Calculated properties

Task: estimate the r2SCAN result for Si substituting for Al in TaPt6Al (space group P4/mmm) (1 in 4).
Answer: DOS near EF (about ±0.4 eV) 0.327 states/eV per atom

Task: estimate the HSE06 result for the (100) facet of TaHf2Mg3N6 (space group C2/m) (6.6 Å thick film).
Answer: calculated band gap 0.00 eV

Q: What does LDA give for Al2Mo (space group Cmcm) (remark: doubtful: it includes the strain energy of another functional's geometry)?
A: The ΔHf is -0.28 eV atom⁻¹.

Task: estimate the r2SCAN result for CuPd3Fe (space group Cmcm).
Answer: total magnetic moment per atom 0.83 μ_B/atom

Q: What does r2SCAN+D3(BJ) give for a neutral Te vacancy (site 1 of 2) in Sb3Te2S (space group P-3m1) (48-atom cell)?
A: The average outward displacement of the defect's nearest neighbors is -0.345 angstrom and the largest displacement magnitude among host-lattice atoms is 0.918 angstrom.

Q: What does rev-vdW-DF2 give for Bi2As2Se4TeS (space group P2/m)?
A: The ΔHf is -0.20 eV atom⁻¹.

Q: What does optPBE-vdW give for the (010) facet of RuNb3 (space group Immm) (9.0 Å thick film) (remark: doubtful: it includes the strain energy of another functional's geometry)?
A: The E_surf is 2.37 J m-2.

Task: estimate the MACE-MPA-0 (machine-learned potential) result for Ga5Co2Hf (space group I4/mmm).
Answer: ΔHf -0.34 eV atom⁻¹

Q: What does PBEsol give for La5PSe4 (space group I4/mmm)?
A: The DOS near EF (about ±0.4 eV) is 0.526 states/eV per atom.

Task: estimate the SevenNet-l3i5+D3(BJ) (machine-learned potential) result for the (110) facet of MnKRbF6 (space group F-43m) (8.8 Å thick film).
Answer: E_surf 0.30 J m-2

Q: What does r2SCAN give for L12 Cu3Ag (space group Pm-3m)?
A: The reflectivity at 589 nm is 73.08 %, the RI at 589 nm is 0.899 and the extinction coefficient k at 193 nm is 1.411.

Task: estimate the r2SCAN result for a neutral rhodium monovacancy in RhIr2Cr (space group P4/mmm) (32-atom supercell, referenced to the pure elements).
Answer: formation enthalpy 2.78 eV

Q: What does HSE06+D3 give for Bi4S2TeSeCl4 (space group Cm)?
A: The average distance between Te and its 3 nearest neighbours is 2.989 angstrom and the average distance between Se and its 3 nearest neighbours is 2.815 angstrom.

Q: What does PBEsol give for Cu2LaP2 (space group P4/nmm)?
A: The wavenumber of the lowest-lying optical phonon at the Brillouin zone centre (negative if imaginary) is 57.73 cm^-1.

Task: estimate the HISS result for ZnSnPSb (space group Cc).
Answer: calculated band gap 1.21 eV

Q: What does SevenNet-0+D3(BJ) (machine-learned potential) give for Cs2AsF5 (space group I4mm)?
A: The wavenumber of the lowest-lying optical phonon at the Brillouin zone centre (negative if imaginary) is 49.96 cm^-1.

Task: estimate the HSE06 result for selenium on the iodine site in Sr2RbO6I (space group R-3) (site fraction 1/4).
Answer: calculated max. energy gap near EF 3.220 eV, calculated ε(lowest unoccupied) − ε(highest occupied) 0.998 eV, total magnetic moment per cell 1 μB and largest local magnetic moment (spin contribution) 0.165 μB

Q: What does MACE-MPA-0 (machine-learned potential) give for TiTaIr2Co4 (space group Pmm2)?
A: The cell volume per atom is 12.9 A^3/atom.

Q: What does PBEsol give for the (010) facet of ZnFe5 (space group Cmmm) (17.8 Å thick film)?
A: The electron work function is 4.96 eV.

Q: What does r2SCAN+SOC give for VNb3Ta4C8 (space group P2/m)?
A: The DOS near EF (about ±0.4 eV) is 0.360 states/eV per atom.

Q: What does PBEsol give for La3Pd2Ag (space group R-3c)?
A: The DOS near EF (about ±0.4 eV) is 0.892 states/eV per atom, the arithmetic mean of the Voigt and Reuss shear moduli is 12.74 GPa, the VRH-averaged elastic modulus E is 35.76 GPa, the C11 is 72.85 GPa, the C12 is 55.61 GPa and the C13 is 52.17 GPa.

Q: What does TM give for tantalum on the niobium site (site 2 of 4) in MoNb4CN4 (space group P3m1) (site fraction 1/16) (remark: doubtful: it includes the strain energy of another functional's geometry)?
A: The substitutional energy is 0.04 eV.

Q: What does PBEsol+SOC give for Pb3Sn (space group I-42d)?
A: The DOS near EF (about ±0.4 eV) is 0.554 states/eV per atom.

Task: estimate the vdW-DF2 result for a neutral indium monovacancy (next to 2 As and 2 P) in In5N2PAs2 (space group Imm2) (30-atom supercell, referenced to the pure elements) (remark: doubtful: it includes the strain energy of another functional's geometry).
Answer: formation enthalpy 0.90 eV

Task: estimate the PBEsol result for the (100) surface of FrLiZnPo2 (space group I-4m2) (4.6 Å film).
Answer: EA 3.19 eV

Task: estimate the r2SCAN result for a neutral oxygen monovacancy (site 1 of 4) in ordered Mg0.125Zn0.875O (space group C2/m) (48-atom supercell, referenced to the pure elements).
Answer: formation enthalpy 5.24 eV

Task: estimate the SCAN+rVV10 result for a neutral native bismuth interstitial in Bi2Pd3S2 (space group I213) (supercell size: 28 atoms).
Answer: DOS near EF (about ±0.4 eV) 0.346 states/eV per atom

Task: estimate the HSE06 result for the (11-20) surface of BaZn2Al (space group R3m) (8.7 Å film).
Answer: electron work function 2.78 eV

Task: estimate the PBEsol result for a neutral strontium monovacancy in Pd3Sr2Ge (space group R-3m) (24-atom supercell, referenced to the pure elements).
Answer: formation enthalpy 1.08 eV

Q: What does PBEsol give for the (001) facet of Ga3La (space group C2/m) (13.9 Å thick film)?
A: The E_surf is 1.08 J m-2.

Task: estimate the SevenNet-l3i5 (machine-learned potential) result for a neutral silicon monovacancy in TiSi (titanium monosilicide) (space group Cmcm) (24-atom simulation cell, Ti-rich chemical potentials).
Answer: formation enthalpy 0.47 eV

Q: What does MS-PBEl give for lead on the vanadium site in B2 RuV (space group Pm-3m) (site fraction 1/16) (remark: doubtful: it includes the strain energy of another functional's geometry)?
A: The substitutional energy is 1.84 eV.